| Formula | Symmetry | System | Theory | Remark | Result |
|---|---|---|---|---|---|
| In7GaSe4S4 | P3m1 | - | TPSS | - | calculated E<sub>gap</sub> 0.75 eV |
| trigonal Ni<sub>3</sub>CuAl<sub>2</sub> | P3m1, no. 156 | - | DFT-r2SCAN | - | bulk modulus B<sub>0</sub> 164 GPa |
| orthorhombic FeCo<sub>2</sub>Ni<sub>2</sub>Pt | Amm2, no. 38 | Amm2 ordering, 57% unlike pairs | DFT-PBEsol | - | average volume per atom 11.4 Å3/atom |
| tetragonal Zr<sub>4</sub>RhMn | I422, no. 97 | - | PET-OMat-S (machine-learned potential) | - | c<sub>44</sub> 11.69 GPa; Hill-averaged Poisson ratio 0.451; speed of sound (longitudinal, polycrystalline) 4.179 km/s; aggregate shear-wave velocity V<sub>S</sub> 1.251 km/s; θ<sub>D</sub>^el 157.4 K |
| tetragonal Fe<sub>3</sub>CoCr<sub>8</sub>O<sub>16</sub> | P-4m2, no. 115 | - | PBE+U | - | E<sub>f</sub> -2.16 eV per atom |
| tetragonal FeTi<sub>2</sub>Ga<sub>2</sub> | P4/mbm, no. 127 | +1.5% (001) biaxial strain | PET-OMat-S (machine-learned potential) | - | elastic strain energy 3.459 meV per atom; average in-plane stress (σ<sub>xx</sub> + σ<sub>yy</sub>)/2 (tensile > 0) 2.518 GPa |
| monoclinic CdFe<sub>3</sub>N<sub>4</sub> | Pc, no. 7 | - | MACE-MPA-0 (machine-learned potential) | - | bulk modulus B<sub>0</sub> 91 GPa |
| Au4Sn2BiSb | I-4m2 | - | SevenNet-0 (machine-learned potential) | without LO-TO splitting | highest Γ-point phonon frequency 112 cm^-1 |
| trigonal CuPdAu<sub>7</sub> | P-31c, no. 163 | - | DFT-r2SCAN | doubtful | ΔE relative to the P312 configuration 2.482 meV per atom |
| tetragonal YNi<sub>2</sub>P<sub>2</sub> | P4/nmm, no. 129 | lattice fixed to that of YIr<sub>2</sub>P<sub>2</sub> | DFT-PBEsol | - | density of states N(E) averaged over approximately E<sub>F</sub> ± 0.2 eV 0.407 states/eV per atom |
| tetragonal Ba<sub>3</sub>GeTe<sub>4</sub> | P4/mmm, no. 123 | - | DFT-PBEsol | - | orientationally averaged effective hole mass (harmonic average) 0.414 m_e; median photon energy hν for optical transitions 2.753 eV |
| orthorhombic CS<sub>2</sub> (carbon disulphide) | Cmce, no. 64 | under an applied pressure of 0.5 GPa | HSE06+D3 | - | average volume per atom 26.7 Å3/atom |
| tetragonal Ta<sub>7</sub>Mo | I4/mmm, no. 139 | - | TM | - | calculated E<sub>gap</sub> 0.00 eV |
| orthorhombic InAl<sub>2</sub>GaP<sub>3</sub>Sb | Imm2, no. 44 | - | DFT-HSE06 | - | E<sub>f</sub> -0.41 eV per atom |
| cubic K<sub>2</sub>SrPbI<sub>6</sub> | Fm-3m, no. 225 | - | MS-B86bl | - | m<sub>e</sub>* 0.37 m_e |
| RhPdO2 | R-3m | - | DFT-r2SCAN | - | density of states N(E) averaged over approximately E<sub>F</sub> ± 0.2 eV 0.147 states/eV per atom; average band velocity magnitude at E<sub>F</sub> 5.769 10⁵ m/s |